{"compound": "gaseous ZrF4(NCMe)⁻", "system": "doublet, anion of: (acetonitrile)tetrafluorozirconium", "method": "ωB97X-D3(BJ)", "min. Zr-F distance (centre to ligand) [Å]": 1.954, "center-to-ligand d_max(Zr–F) [Å]": 1.982, "interatomic distance d(Zr-N) [Å]": 2.171, "narrowest F–Zr–F angle [°]": 89, "widest F–Zr–F angle [°]": 127, "narrowest F–Zr–N angle [°]": 87}
{"compound": "gaseous ZrF4(py)⁻", "system": "doublet, anion of: tetrafluoro(pyridine)zirconium", "method": "ωB97X-D3(BJ)", "min. Zr-F distance (centre to ligand) [Å]": 1.950, "center-to-ligand d_max(Zr–F) [Å]": 1.982, "interatomic distance d(Zr-N) [Å]": 2.177, "narrowest F–Zr–F angle [°]": 92, "widest F–Zr–F angle [°]": 173, "narrowest F–Zr–N angle [°]": 86}
{"compound": "gaseous ZrF4(AsH3)⁻", "system": "doublet, anion of: (arsine)tetrafluorozirconium", "method": "ωB97X-D3(BJ)", "min. Zr-F distance (centre to ligand) [Å]": 1.969, "center-to-ligand d_max(Zr–F) [Å]": 1.989, "interatomic distance d(Zr-As) [Å]": 2.817, "narrowest As–Zr–F angle [°]": 80, "widest As–Zr–F angle [°]": 145, "narrowest F–Zr–F angle [°]": 94}
{"compound": "gaseous ZrF4(NH3)⁺", "system": "doublet, in loosely held pieces, cation of: amminetetrafluorozirconium", "method": "ωB97X-D3(BJ)", "minimum Zr-F distance [Å]": 1.877, "interatomic distance d(Zr-N) [Å]": 4.575}